Simulation summary

Task: estimate the DFT (LDA) result for MoIr (110) (space group P4/mmm) (d_slab = 7.7 Å) (remark: doubtful: it includes the strain energy of another functional's geometry).
Answer: specific surface energy 3.64 J m-2

Q: What does DFT-PBEsol give for GaSiO3 (10-11) (space group P-31m) (d_slab = 10.1 Å)?
A: The specific surface energy is 1.18 J m-2.

Task: estimate the DFT-r2SCAN result for Ti4CrPd3 (110) (space group P4/mmm) (d_slab = 10.3 Å) (remark: doubtful).
Answer: specific surface energy 1.68 J m-2

Q: What does DFT (LDA) give for ZrCoSi (010) (space group P21/m) (d_slab = 5.7 Å) (remark: doubtful: it includes the strain energy of another functional's geometry)?
A: The specific surface energy is 2.77 J m-2.

Task: estimate the PET-OMat-S (machine-learned potential) result for the (110) surface of MnFe2Ni3 (space group Amm2) (4.9 Å film).
Answer: specific surface energy 2.34 J m-2

Q: What does DFT-HSE06 give for the (100) surface of WSi2C3 (space group Imm2) (9.1 Å film) (remark: doubtful: it includes the strain energy of another functional's geometry)?
A: The specific surface energy is 1.93 J m-2.

Q: What does DFT-HSE06 give for CdSiN2 (010) (space group Pna21) (d_slab = 13.3 Å)?
A: The specific surface energy is 1.83 J m-2.

Task: estimate the vdW-DF-C09 result for the (110) surface of ZrNbRu2 (space group Fm-3m) (4.5 Å film) (remark: doubtful: it includes the strain energy of another functional's geometry).
Answer: specific surface energy 2.34 J m-2

Q: What does r2SCAN+SOC give for ScSeS (100) (space group P-1) (d_slab = 7.4 Å) (remark: doubtful: it includes the strain energy of another functional's geometry)?
A: The specific surface energy is 0.69 J m-2.

Q: What does HSEsol give for the (010) surface of Ca2NiWO6 (space group P21/c) (11.0 Å film) (remark: doubtful: it includes the strain energy of another functional's geometry)?
A: The specific surface energy is 1.47 J m-2.

Q: What does r2SCAN+rVV10 give for TiNi5Cu2 (100) (space group I4/mmm) (d_slab = 9.0 Å)?
A: The specific surface energy is 2.69 J m-2.

Q: What does Stillinger-Weber (force field) give for the (100) surface of CdHg4STe4 (space group Imm2) (9.0 Å film)?
A: The specific surface energy is 0.48 J m-2.